wurtzite GaN alloyed with Mg and Ti at 8.33% and 8.33% of the cation sites, respectively, +2% biaxially strained (0001) film, disorder represented by a single Ga40Mg4Ti4N48 SQS, concerted polarization flip through the flat-layered hexagonal structure / HSE06 on r2SCAN+rVV10 geometries / computed band gap (at the transition state): 2.75 eV